Simulation summary

intermetallic TiTaAl₂ [P4/mmm, tetragonal] was studied in r2SCAN+D3(BJ), where its mean density of states in a window of roughly ±0.4 eV centred on E_F equals 0.548 states/eV per atom.

intermetallic Zr₃Pt₄ [R3̄, rhombohedral] was studied in AM05, where its mean density of states in a window of roughly ±0.4 eV centred on E_F equals 0.665 states/eV per atom.

Within DFT-PBEsol, intermetallic PdPtSn [P31m, trigonal] is found to have a mean density of states in a window of roughly ±0.4 eV centred on E_F of 0.303 states/eV per atom.

Ti₃MnC₂As₂ [P3m1, trigonal] was studied in DFT-r2SCAN, where its mean density of states in a window of roughly ±0.4 eV centred on E_F equals 0.423 states/eV per atom, its spin polarisation in the vicinity of the Fermi level equals -11.61 % and its largest on-site spin moment equals 2.433 Bohr magnetons.

Within DFT-PBEsol, a neutral vacant ruthenium site (8-fold site) in intermetallic Ru₂CoNi₂Al₃ [R3m, rhombohedral] (32-atom cell) is found to have a mean density of states in a window of roughly ±0.4 eV centred on E_F of 0.782 states/eV per atom, a spin polarisation in the vicinity of the Fermi level of -37.64 %, a total spin moment per cell of 8.838 Bohr magnetons and a largest on-site spin moment of 1.622 Bohr magnetons.

As substituting for V in VPt3 [Pm-3m] (12.5% As) was studied in DFT-PBEsol, where its mean density of states in a window of roughly ±0.4 eV centred on E_F equals 1.039 states/eV per atom, its spin polarisation in the vicinity of the Fermi level equals 50.74 %, its total spin moment per cell equals 8.546 Bohr magnetons and its largest on-site spin moment equals 1.347 Bohr magnetons.

Within r2SCAN+SOC, Ca substituting for Hf (4-fold site) in Hf3Ge2 [P4/mbm] (1 in 18) is found to have a mean density of states in a window of roughly ±0.4 eV centred on E_F of 0.570 states/eV per atom.

Within BEEF-vdW, an yttrium-on-strontium substitution (12-fold site) in intermetallic Sr₃Zn₂Sn₂ [C2/m, monoclinic] (1 in 15) is found to have a mean density of states in a window of roughly ±0.4 eV centred on E_F of 0.494 states/eV per atom.